DFT results

With DFT-HSE06, we obtain for a (100)-oriented surface of Cs2CaI4 (cesium calcium iodide) (space group I4/mmm) (6.0 Å film) an ionization energy of 6.4 eV.
Calculations on a two-dimensional (2D) nanosheet of ZrP2O6F2 with DFT-PBEsol yield an ionization energy of 7.9 eV.
Calculations on a (001)-oriented surface of Ca2CdO3 (calcium cadmium oxide) (space group Immm) (20.0 Å film) with r²SCAN+D3(BJ) yield an ionization energy of 3.5 eV.
Calculations on a CaLaPTe(11-20) slab (space group R3m) (10.8 Å film) with mBEEF yield an ionization energy of 4.2 eV.
With SOGGA, we obtain for a two-dimensional (2D) nanosheet of Hf2ZrTiSe8 (hafnium zirconium titanium selenide) (space group P2) (2 layers) an ionization energy of 5.3 eV.
Calculations on a (0001)-oriented surface of Sc2Te3 (scandium telluride) (space group R-3c) (9.9 Å film) with DFT-r2SCAN yield an ionization energy of 5.8 eV.
Calculations on a two-dimensional (2D) nanosheet of AlSCl (space group P3m1) (1 layer) with SG4 (remark: doubtful) yield an ionization energy of 7.7 eV.
With N12, we obtain for a (010)-oriented surface of CaMg5Se6 (calcium magnesium selenide) (space group C2/m) (11.7 Å film) an ionization energy of 4.8 eV.
With DFT-PBEsol, we obtain for a Sr4Sb2O(100) slab (space group I4mm) (4.9 Å film) an ionization energy of 2.5 eV.
Calculations on a two-dimensional (2D) nanosheet of In2ZrI6 (indium zirconium iodide) (space group R-3) (2 layers) with r²SCAN+rVV10 yield an ionization energy of 5.7 eV.
Calculations on a (100) surface slab of Al2BP3 (about 7 Å thick (on the ordered crystal's own axes)) with DFT-r2SCAN yield an ionization energy of 5.8 eV.
Calculations on a two-dimensional (2D) nanosheet of Hf4ZrS8Te2 (space group C2/m) (1 layer) with r²SCAN+D3(BJ) yield an ionization energy of 5.3 eV.
With HSE12s, we obtain for the (110) surface of In2AlP3 (space group Cmc21) (11.9 Å film) an ionization energy of 5.9 eV.
Calculations on a (110)-oriented surface of ScInZnSe3 (scandium indium zinc selenide) (space group Cmcm) (3.7 Å film) with DFT-HSE06 yield an ionization energy of 5.4 eV.
Calculations on the (100) surface of In2PAs (space group Pmn21) (10.6 Å film) with MS1 yield an ionization energy of 5.1 eV.
Calculations on a two-dimensional (2D) nanosheet of SiTe (space group Cmc2_1) (2 layers) with HISS+SOC yield an ionization energy of 5.1 eV.
With DFT-HSE06, we obtain for an Al2BAs3(100) slab (space group I-4m2) (7.5 Å film) an ionization energy of 5.2 eV.
Calculations on an iridium-for-rhodium substitution in a sheet of RhSbS3 (1 in 8) with HISS yield an ionization energy of 5.9 eV.
Calculations on an antimony-for-niobium substitution in a sheet of NbOBr2 (1 in 8) with DFT-HSE06 yield an ionization energy of 6.1 eV.
With rVV10, we obtain for a (311) film of Li2O (about 14 Å thick) an ionization energy of 4.4 eV.
With DFT-HSE06, we obtain for a (100)-oriented surface of K3InBr4 (potassium indium bromide) (space group I4/mmm) (16.3 Å film) an ionization energy of 5.0 eV.
Calculations on an ordered SnSe0.25Te0.75(110) slab (space group P2/c) (11.1 Å film) with rev-vdW-DF2 yield an ionization energy of 4.3 eV.
Calculations on a (100)-oriented surface of CaTl2I4 (calcium thallium iodide) (space group C2/m) (6.5 Å film) with TM yield an ionization energy of 5.8 eV.
Calculations on a perovskite CdSnO3(100) slab (11.2 Å film) with HSE03 yield an ionization energy of 7.1 eV.
With DFT (LDA), we obtain for a Rb2CuCl2Br2(001) slab (space group Cmce) (10.7 Å film) an ionization energy of 6.2 eV.
With DFT-HSE06, we obtain for an In2Ga3P4As(010) slab (space group Cm) (6.0 Å film) an ionization energy of 5.6 eV.
Calculations on a (0001)-oriented surface of Cs3Bi2Cl9 (cesium bismuth chloride) (space group P321) (9.4 Å film) with DFT-HSE06 yield an ionization energy of 6.9 eV.
With TM, we obtain for an ordered SrS0.8Se0.2(100) slab (space group C2/m) (6.1 Å film) an ionization energy of 3.5 eV.
With DFT-r2SCAN, we obtain for a Cs2MoOBr5(100) slab (space group I4mm) (3.7 Å film) an ionization energy of 5.9 eV.
With DFT-PBEsol, we obtain for an AlBN2(010) slab (space group Pc) (11.3 Å film) an ionization energy of 5.0 eV.
With HSEsol, we obtain for a Pb2SnS2Te(11-20) slab (space group P-3m1) (8.5 Å film) an ionization energy of 4.9 eV.
Calculations on a two-dimensional (2D) nanosheet of WMo2S5Te (space group Cm) (3 layers) with HSE06+D3(BJ) (remark: doubtful) yield an ionization energy of 4.0 eV.